Formula	Space group	Functional	Result
Bi5Al3Cl12	R-3c	r2SCAN+rVV10	effective mass of holes in the a–b plane 11 m0; hole effective mass along the c axis 4.3 m0
Fr2Zr(PO4)2	P-3m1	r2SCAN meta-GGA	effective mass of holes in the a–b plane 4.6 m0; hole effective mass along the c axis 22 m0
PbFe2Cl8	C2/m	r2SCAN+U+rVV10	effective mass of holes along c* 3.4 m0; effective hole mass parallel to b 4.0 m0; effective hole mass parallel to a 4.7 m0
Sr2BiAlTe5	Cmc21	r2SCAN+rVV10	effective hole mass parallel to a 0.41 m0; hole effective mass along the c axis 0.48 m0; effective hole mass parallel to b 5.2 m0
TlHgUCl6	P-31c	r2SCAN+rVV10	effective mass of holes in the a–b plane 11 m0; hole effective mass along the c axis 2.0 m0
Sr12Co10O27	P1	r2SCAN+U	m_h* at 23° from [1−11] 15 m0; hole effective mass m_h* at 13° from [001] 40 m0
Zn2PdO4	Imma	r2SCAN meta-GGA	effective hole mass parallel to a 0.79 m0; hole effective mass along the c axis 2.6 m0; effective hole mass parallel to b 3.5 m0
RbAg2MnCl8	P-1	r2SCAN+U+rVV10	effective mass of holes in the [10−1] direction 1.3 m0; effective mass of holes at 5° to the ac-plane normal 47 m0